Computed values

| Formula | Space group | Theory | Computed minimum vertical gap between the valence and conduction bands [eV] | observed |
|---|---|---|---|---|
| rhombohedral GaF3 | R-3c | GGA-PBEsol | 4.98 | band gap = 9.8 eV |